Simulation summary

With r2SCAN+rVV10 shifted to the HSE06 gap, we obtain for CuI2Br4 (P1) a n at 589 nm of 2.93.
Calculations on the Mössbauer hyperfine parameters of 193Ir in Ca₂RhIrZn (Imm2) with DFT-r2SCAN yield an iridium quadrupole splitting Δ of 3.59 mm/s, an iridium electric field gradient (V_zz) of 20.6 ×10²¹ V/m² and an EFG asymmetry parameter η at the Ir site of 0.91.
Calculations on hole transport in GaAlTe₂ (P-6m2) with HSE06 + spin-orbit coupling yield a max. power factor/τ (T = 900 K) of 16 ×10¹⁰ W/(m K² s).
With r2SCAN + spin-orbit coupling, we obtain for K2Fe(PO4)2 (P-3) a magnetocrystalline anisotropy constant of 0.25 MJ/m³ and an E_MAE of 0.30 meV per magnetic atom.
With DFT-r2SCAN, we obtain for Sr₅Sn₂Sb (I4/mcm) an enthalpy of formation of -0.91 eV/atom.
With DFT-r2SCAN, we obtain for the 197Au Mössbauer spectrum of ThAuSi (P-6m2) a gold quadrupole splitting Δ of 1.24 mm/s, a gold electric field gradient (V_zz) of 11.7 ×10²¹ V/m² and an EFG asymmetry parameter η at the Au site of 0.00.
With HSE06 + spin-orbit coupling, we obtain for electrons in Ta3AlC2 (P63/mmc) a max. power factor/τ (T = 300 K) of 15 ×10¹⁰ W/(m K² s), a max. power factor/τ (T = 600 K) of 44 ×10¹⁰ W/(m K² s) and a max. power factor/τ (T = 900 K) of 63 ×10¹⁰ W/(m K² s).
Calculations on shandite-type Ni₃Pb₂Se₂ with DFT-r2SCAN yield a mean Ni spin magnetic moment including the spin polarization it induces of 0.10 μ_B.
Calculations on MnPt₅ (P-62m) with r2SCAN + spin-orbit coupling yield a magnetocrystalline anisotropy constant of -3.99 MJ/m³ and an E_MAE of -2.3 meV per magnetic atom.
With r2SCAN+rVV10, we obtain for F-43m BeS(111)A on F-43m BAs(111)B, fit 4 (remark: not checked against measurements) a conduction-band offset (BeS minus BAs) of 0.47 eV.
With r2SCAN+rVV10, we obtain for Rb2HgAuI6 (C2/m) a mercury electric field gradient (V_zz) of -46.5 ×10²¹ V/m² and an EFG asymmetry parameter η at the Hg site of 0.17.
With DFT-r2SCAN, we obtain for NaOs₂F₁₁ (I4/mcm) an Os NQCC (absolute value) of 562 MHz and a max. NQR freq. (Os) of 281 MHz.